Computed values

r2SCAN+rVV10 run on normal-density amorphous SiO₂ generated by bond switching, one CO molecule, at one cell's bottleneck, in a ring of 10 Si and 10 O atoms, centred 2.5 Å from the nearest atom of the undisturbed glass, closest contact O to O 2.68 Å (remark: not checked against measurements; the glass is a bond-switching model) finished: permeation activation energy E_P (maximum along the most favorable pathway through the glass, measured from the free gas) = 0.23 eV, diffusion activation energy E_D (maximum along the most favourable pathway through the glass, measured from the most stable site) = 0.56 eV, zero-point energy (ZPE) correction to the energy barrier for permeation = 0.04 eV